crystal, system, method, remark, ²⁹Si A-tensor principal component of least magnitude [MHz], ²⁹Si A-tensor principal component of second-largest magnitude [MHz], ²⁹Si HF tensor principal value Aii (largest in magnitude) [MHz]
c-Si, "Ge–N complex (Ge_{Si}–N_{i}), charge 0, spin 1/2, about Cs symmetry, nucleus: Si with 4 Si at 2.36 to 2.45 Å, 5.67 Å from the atom with the most spin", HSE06, the isotropic part lacks core polarization, -80.1, -80.9, -99.6